one N atom on free-standing graphene with a Stone-Thrower-Wales defect by RPBE-D3(0) on r2SCAN+rVV10 geometries (remark: barely checked against measurements; bonds of the sheet break open; new bonds form within the sheet) -> energy relative to ½ N2 (at its deepest site) 1.70 eV, energy relative to an adatom on the pristine sheet (at its deepest site) -2.68 eV